Task: estimate the DFT-r2SCAN result for S on O's site in monoclinic HfO2 (P21/c) (on the O site with 3 Hf neighbours at a mean 2.08 Å, net spin 0 μB at charge +8 and 1 μB at charge +7) (remark: it has rearranged away from the named sites; the same atoms are lower as another defect; one charge is never the lowest (negative U); an unsure charge correction).
Answer: mass-weighted displacement ΔQ between the charge states (+8/+7) 6.23 amu^½ Å and largest displacement of an atom between the charge states (+8/+7) 0.68 Å